{"compound": "bare monoclinic HfO2(001)", "system": "F atom (in F4Mo; bonded to Mo, and to Hf of the surface) of reacted MoF6 (split into F4Mo (on Hf and O) and 2 × F (on Hf)), coverage 0.95 per nm²", "method": "HSE06 ΔSCF on r²SCAN+rVV10 geometries", "remark": "not checked against measurements; the surface is metastable, as it has a lower form; other products may be lower", "F 1s binding energy shift relative to F bonded to Mo in gas-phase MoF₆ [eV]": -1.79}